Calculated properties

Calculations on MoBr_ads → Mo_ads + Br_ads on Mo3Si(110), Si-terminated with RPBE//rev-vdW-DF2 yield an activation energy (Ea) relative to the adsorbed reactant state of 1.03 eV.